Cu1 Nb6 Ti1 Zr2 in R3̄m by r2SCAN meta-GGA => maximum on-site magnetic moment 0.77 μ_B, magnetization 0.00 T, absolute DOS spin polarization at E_F 0.0 %, lowest energy among non-FM spin configurations, referenced to FM -14 meV per magnetic atom